| Compound | Symmetry | System | Method | Remark | Result |
|---|---|---|---|---|---|
| (001)-oriented BaTeSe2 surface | C2/c, no. 15 | thickness t = 7.2 Å | HSE06 | - | theoretical direct band gap 1.256 eV |
| BaGa3Al4 | P4/mmm | neutral Ga vacancy (8-fold site), 32-atom cell, from the pure elements | r²SCAN+SOC | doubtful: it includes the strain energy of another functional's geometry | formation energy 0.68 eV |
| SnCoMn2 | F-43m, no. 216 | Ti_Mn (next to 4 Mn and 4 Sn), substituted fraction x = 1/16 | r2SCAN | doubtful: the run may have ended in a false, metastable or unconverged electronic or spin state | D(E) averaged from about 0.4 eV below to about 0.4 eV above E_F 0.402 states/eV per atom; spin polarization near E_F 0.30 %; net spin magnetisation per cell 69 Bohr magnetons; maximum site-projected spin moment 3.923 Bohr magnetons |
| Pb2HgS3 | C2/m | - | r2SCAN | - | formation energy from the elements -0.50 eV/atom |
| Bi2Rh3S2 | R-3m, no. 166 | neutral Va_Rh, periodic cell with 28 atoms | r2SCAN | - | D(E) averaged from about 0.4 eV below to about 0.4 eV above E_F 0.473 states/eV per atom |
| (11-20)-oriented CuNiCo2 surface | P3m1, no. 156 | thickness t = 7.4 Å | r2SCAN | - | D(E) averaged from about 0.2 eV below to about 0.2 eV above E_F 0.756 states/eV per atom; maximum site-projected spin moment 2.119 Bohr magnetons |
| MoTi4C4N | R-3m, no. 166 | - | r²SCAN+SOC | - | D(E) averaged from about 0.4 eV below to about 0.4 eV above E_F 0.322 states/eV per atom |
| BaAg3Sn | I4mm | Cd substituting for Ag (5-fold site), 1 in 15 | rev-vdW-DF2 | doubtful: the average over energy may be far from the value at the Fermi level itself, and can even change the other way | D(E) averaged from about 0.4 eV below to about 0.4 eV above E_F 0.435 states/eV per atom |